DFT results

compound, space group, theory, result
V7Co6, R-3m, r2SCAN, shortest V–V distance 2.23 angstrom; shortest Co–Co distance 2.29 angstrom; shortest V–Co bond length 2.32 angstrom
NiP2Ti2, "P63/mmc, no. 194", r2SCAN, shortest Ni–P bond length 2.11 angstrom; shortest Ti–P bond length 2.47 angstrom
AgBaCd2, "Cmcm, no. 63", r2SCAN, shortest Ag–Cd bond length 2.92 angstrom; shortest Ba–Ag bond length 3.23 angstrom
Br3EuIn, "Cmcm, no. 63", r2SCAN+rVV10, shortest Eu–Br bond length 2.98 angstrom; shortest In–Br bond length 3.20 angstrom
Ba2O6PaTl, "C2/m, no. 12", r2SCAN, shortest Pa–O bond length 2.16 angstrom; shortest Tl–O bond length 2.27 angstrom; shortest Ba–O bond length 2.69 angstrom
C7H13Cl2N3O2, "P21, no. 4", r2SCAN+rVV10, shortest H–N bond length 1.03 angstrom; shortest C–H bond length 1.08 angstrom; shortest C–O bond length 1.21 angstrom; shortest C–C distance 1.36 angstrom; shortest H–Cl bond length 2.06 angstrom
In2O5Pb, "Cmcm, no. 63", r2SCAN, shortest In–O bond length 2.09 angstrom; shortest Pb–O bond length 2.09 angstrom
RaMnF6, R-3m, r2SCAN+U, shortest Mn–F bond length 1.81 angstrom; shortest Ra–F bond length 2.86 angstrom
RbLaPuBr6, P-31c, r2SCAN+U, shortest La–Br bond length 2.96 angstrom; shortest Pu–Br bond length 3.02 angstrom; shortest Rb–Br bond length 3.46 angstrom
F6Fr2Hg, "Fm-3m, no. 225", r2SCAN, shortest Hg–F bond length 2.08 angstrom; shortest Fr–F bond length 3.31 angstrom
Cr6Ir5Rh, "Immm, no. 71", r2SCAN, shortest Cr–Ir bond length 2.66 angstrom; shortest Cr–Rh bond length 2.66 angstrom
Lu2Ni2In, P4/mbm, r2SCAN, shortest Ni–Ni distance 2.46 angstrom; shortest Lu–Ni bond length 2.75 angstrom; shortest Ni–In bond length 2.89 angstrom